First-principles data

three-step thermal ALD of Rh on the Rh(111) surface with sequential [RhCl(PF3)2]2, CH3CH2I and H2 exposures, doses: 10 Pa for 2 s then 100 Pa for 10 s then 100 Pa for 10 s, with 5 s purges by a mean-field microkinetic model on RPBE//rev-vdW-DF2 (worse than guessing on published processes) (remark: this model missed its lab check; unlimited, CVD-like growth from an endless supply of gas) => net growth per cycle (GPC) of Rh at 400 °C 13 atoms/nm²
three-step RhCl3/SiH4/H2 thermal ALD process for RhSi on Si-terminated RhSi(011) (MnP type, b < a < c setting), doses: 10 Pa for 2 s then 100 Pa for 10 s then 100 Pa for 10 s, with 5 s purges by a mean-field microkinetic model on optB88-vdW//rev-vdW-DF2 (worse than guessing on published processes) (remark: this model missed its lab check; growth from the precursor alone may be false; some by-products' volatility is assumed; saturation is unsure, as dense layers rebuild the surface; unlimited, CVD-like growth from an endless supply of gas; the amount may depend on the film's assumed reach) => net growth per cycle (GPC) of Rh at 200 °C 18 atoms/nm², net growth per cycle (GPC) of Si at 200 °C 24 atoms/nm²